monoclinic zirconia, Ni_Zr defect, charge -1, spin 1/2, about C1 symmetry, nucleus: Ni with 6 O at 1.86 to 2.19 Å, part of the defect and with the most spin; DD-PBE0 on HSE06 geometries (remark: transition-metal guests' couplings missed their lab check; the orbital term is left out, and may be large); b(⁶¹Ni) (A∥ = a_iso + 2b) -67.2 MHz